Crystal & System & Theory & Remark & Zinc-67 quadrupolar coupling C_Q [MHz] \\
\hline
amorphous Ga-Zn oxide (Ga:Zn = 1:5) & Zn atom (bonded to 4 O at 1.93 to 2.01 Å), defect-free, quenched sample 3 & LAK on r2SCAN geometries & such values missed their lab check; a learned potential made the glass & 15.9 \\